Pd incorporated on the Hf sublattice in monoclinic HfO2 (charge -1, spin 1/2, about C1 symmetry, nucleus: O with 3 Hf at 2.14 to 2.29 Å and 1 Pd at 2.19 Å, 2.19 Å from the atom with the most spin) was studied in DFT-HSE06, where its ¹⁷O A_iso equals -11.6 MHz, its ¹⁷O anisotropic hfi parameter (A∥ − a)/2 equals -2.48 MHz, its ¹⁷O quadrupolar coupling constant C_Q equals -3.26 MHz, its η_Q equals 0.14, its N↑ − N↓ in the atom's Voronoi cell equals 0.011 electrons and its N_s↑ − N_s↓ in the atom's PAW sphere equals 0.001 electrons. Within r2SCAN on HSE06 geometries, Mn on Zr's site in monoclinic ZrO2 in P21/c (charge +1, spin 2, about C1 symmetry, nucleus: O with 1 Mn at 2.05 Å and 3 Zr at 2.16 to 2.48 Å, 2.05 Å from the atom with the most spin) (remark: in a test radical the isotropic part was over 25% off the all-electron value) is found to have a ¹⁷O A_iso of -0.88 MHz and a ¹⁷O anisotropic hfi parameter (A∥ − a)/2 of 1.61 MHz.